First-principles data

With DFT-LDA, we obtain for BaCr₂O₅ (Pmmn) (under uniaxial strain of +4.5% in the [001] direction) a highest spin magnetic moment among all atomic sites of 1.719 μ_B.

Calculations on NiO₂Zn (Pmmm) with HSE yield a highest spin magnetic moment among all atomic sites of 1.707 μ_B.

Calculations on RbCrI3 (C2/m) (spins alternating (001) planes) with WC yield a highest spin magnetic moment among all atomic sites of 3.861 μ_B.

Calculations on CaFeO₆Sb₂ (R3) (at the lattice parameters of CaFeBi₂O₆) with PBEsol+SOC yield a highest spin magnetic moment among all atomic sites of 3.598 μ_B and a maximum on-site orbital magnetic moment (absolute value) of 0.020 μ_B.

With HSE, we obtain for O₆RuSnSr₂ (P4/mmm) (remark: doubtful: the run may have ended in a false, metastable or unconverged electronic or spin state) a highest spin magnetic moment among all atomic sites of 0.067 μ_B.

With GGA-PBEsol, we obtain for AuINi₂O₆ (R3) (remark: doubtful: the cells may be in different spin or electronic states, so their differences needn't come from the stated change) a highest spin magnetic moment among all atomic sites of 1.326 μ_B.

Calculations on LaCuNb2O7Cl (P4/mmm) with HSE yield a highest spin magnetic moment among all atomic sites of 0.766 μ_B.

With r2SCAN+rVV10, we obtain for Mo₂Se₂Te₄V (P3m1) a highest spin magnetic moment among all atomic sites of 1.271 μ_B.

With r2SCAN+D3(BJ), we obtain for HfS₆VZr (Cm) (AFM stacking of FM (110) layers) a highest spin magnetic moment among all atomic sites of 0.999 μ_B and an energy relative to the solution obtained from ferromagnetic initial spins of 23.07 meV per V atom.

With HSE, we obtain for Bi₂F₈Fe (C2/m) (ε_biax = +1% in the (001) plane) a highest spin magnetic moment among all atomic sites of 3.601 μ_B, an E_strained − E_unstrained of 1.023 meV atom⁻¹ and an average of the two in-plane principal stresses (tension taken as positive) of 1.072 GPa.

Calculations on Na₂ScSe₄Ti (P2/m) with PBEsol+U+SOC yield a highest spin magnetic moment among all atomic sites of 0.897 μ_B and a maximum on-site orbital magnetic moment (absolute value) of 0.008 μ_B.

Calculations on PtS₈Sn₂V (P3̄m1) (at the lattice parameters of VSn₂PtSe₈) with HSE yield a highest spin magnetic moment among all atomic sites of 1.258 μ_B.

With ωB97X, we obtain for O (P4₂/mnm) (pressurized to 4.5 GPa) a highest spin magnetic moment among all atomic sites of 0.837 μ_B.

With HSE, we obtain for GaInLa₆Mn₂S₁₄ (P3) (moments aligned ferromagnetically) a highest spin magnetic moment among all atomic sites of 4.506 μ_B.

Calculations on BrCs₂F₆Fe (I4/mmm) (AFM stacking of FM (101) layers) with PBEsol+SOC yield a highest spin magnetic moment among all atomic sites of 4.074 μ_B and a maximum on-site orbital magnetic moment (absolute value) of 0.017 μ_B.

Calculations on HfMoO₈TiZr (P222) (under uniaxial strain of -0.8% in the [010] direction) with vdW-DF-cx yield a highest spin magnetic moment among all atomic sites of 1.476 μ_B.

With r²SCAN, we obtain for SeV (P6₃/mmc) (ε_biax = +1.2% in the (101̄0) plane) (remark: not the ground state) a highest spin magnetic moment among all atomic sites of 2.725 μ_B and an average of the two in-plane principal stresses (tension taken as positive) of 1.687 GPa.

Calculations on CuSbU (P6₃/mmc) with PBEsol+SOC yield a highest spin magnetic moment among all atomic sites of 2.006 μ_B and a maximum on-site orbital magnetic moment (absolute value) of 0.968 μ_B.

Calculations on Cl₄Li₂Mn (I4̄2m) ((001) in-plane biaxial strain of +2.4%, no out-of-plane cell relaxation) with WC yield a highest spin magnetic moment among all atomic sites of 4.288 μ_B.

With r²SCAN, we obtain for VPtAl (P63/mmc) (spins ferromagnetic) (remark: doubtful) a highest spin magnetic moment among all atomic sites of 1.979 μ_B.

With HLE16, we obtain for AgI₄V (C2) a highest spin magnetic moment among all atomic sites of 2.596 μ_B.

Calculations on MgNiO₆Sn₂ (R3) (AFM stacking of FM (101̄1) layers) with r2SCAN50 yield a highest spin magnetic moment among all atomic sites of 1.843 μ_B and a relative energy E_rel (FM-initialized state taken as zero) of 0.74 meV per Ni atom.

With PBEsol+SOC, we obtain for PtSbU (P6₃/mmc) a highest spin magnetic moment among all atomic sites of 1.849 μ_B and a maximum on-site orbital magnetic moment (absolute value) of 0.649 μ_B.

With GGA-PBEsol, we obtain for Mn2Cl2BrI (Cm) (spins parallel) a highest spin magnetic moment among all atomic sites of 4.568 μ_B.

Calculations on BiCl₆Cr (C2) (moments aligned ↑↑↓) with DFT-LDA yield a highest spin magnetic moment among all atomic sites of 2.729 μ_B and an energy relative to the ferromagnetically initialized state of -2.501 meV per Cr atom.

With HSE, we obtain for Cs₂I₆U (P3̄m1) a highest spin magnetic moment among all atomic sites of 2.014 μ_B.

Calculations on F₆PbV (R3̄m) with HSE yield a highest spin magnetic moment among all atomic sites of 0.954 μ_B.

With HISS, we obtain for Cr₃GaMn₂S₈ (R3̄m) (remark: not the ground state) a highest spin magnetic moment among all atomic sites of 4.499 μ_B.

With BEEF-vdW, we obtain for AgMnZnAsTe4 (I-4) (on the lattice of AgLiMnAsTe4) a highest spin magnetic moment among all atomic sites of 4.180 μ_B.

With HSE, we obtain for hexagonal O₈U₃ a highest spin magnetic moment among all atomic sites of 0.590 μ_B.

With r²SCAN, we obtain for KCrF2Cl2 (P4/mmm) (remark: not the ground state) a highest spin magnetic moment among all atomic sites of 2.852 μ_B.

Calculations on Cl₆GeMn₂ (C2/m) (at the lattice parameters of Mn₂GeBr₆) with DFT-LDA yield a highest spin magnetic moment among all atomic sites of 4.365 μ_B.